DFT results

Pt₄Pd₂Si₃ (Amm2), +2.25% shear strain between [010] and [100] | DFT (r2SCAN) | density of states within about 0.2 eV of the Fermi level: 0.218 states/eV per atom
BaAl₄ (I4/mmm), at 8 GPa | WC | density of states within about 0.2 eV of the Fermi level: 0.246 states/eV per atom
Ti₄CN₃ (R3̄m), +1.5% biaxial strain in the (0001) plane | DFT-PBEsol | density of states within about 0.2 eV of the Fermi level: 0.375 states/eV per atom | energy relative to the unstrained cell: 7.553 meV/atom | mean in-plane stress, positive in tension: 8.515 GPa
HfZrV₂Si₄ (Pmmm) | DFT-PBEsol | density of states within about 0.2 eV of the Fermi level: 0.572 states/eV per atom
TaWN₂ (Imm2) | DFT (r2SCAN) | density of states within about 0.2 eV of the Fermi level: 0.337 states/eV per atom | mean Fermi velocity: 5.553 10⁵ m/s
Ta2Nb2Si3Ge (Pm), +0.75% biaxial strain in the (001) plane | WC | density of states within about 0.2 eV of the Fermi level: 0.421 states/eV per atom
BaZrGe₂ (Pmn2₁), +1% uniaxial strain along [010] | rSCAN | density of states within about 0.2 eV of the Fermi level: 0.533 states/eV per atom
InTiCN (P4/mmm) | DFT-PBE | density of states within about 0.2 eV of the Fermi level: 0.324 states/eV per atom | mean Fermi velocity: 5.173 10⁵ m/s
Fe₂ZrSi₂ (I4/mmm), +2.4% biaxial strain in the (001) plane | DFT (r2SCAN) | density of states within about 0.2 eV of the Fermi level: 0.499 states/eV per atom
Ta₂Ru₃Co₃ (Pmmm), +2.25% shear strain between [010] and [100] | r²SCAN+rVV10 | density of states within about 0.2 eV of the Fermi level: 0.973 states/eV per atom
NbNiSi (F4̄3m), at 4.5 GPa | revTPSS | density of states within about 0.2 eV of the Fermi level: 0.850 states/eV per atom | mean Fermi velocity: 3.355 10⁵ m/s
WPBi (Pmn2₁) | DFT-PBEsol | density of states within about 0.2 eV of the Fermi level: 0.557 states/eV per atom